DFT results

SG4 gives Ba<sub>2</sub>SrSiO<sub>5</sub> [I4/mcm, no. 140] (remark: doubtful: it includes the strain energy of another functional's geometry) an energy relative to the composition-weighted average of Ba<sub>3</sub>SiO<sub>5</sub> and Sr<sub>3</sub>SiO<sub>5</sub> in their I4/mcm forms of 50.49 meV per atom.